At the HSE06 on r2SCAN geometries level, an O atom (bonded to 2 In and 2 Zn; 3.03 Å from the defect) at interstitial H (charge +1; as a hydroxyl; nearest metals Zn at 2.4 Å, Zn at 2.4 Å, In at 2.7 Å, In at 2.7 Å and In at 2.7 Å) in amorphous InGaZnO4 of low density (5.24 g/cm³) (remark: such values missed their lab check; a learned potential made the glass) shows a quadrupole coupling C_Q of ¹⁷O of 1.62 MHz.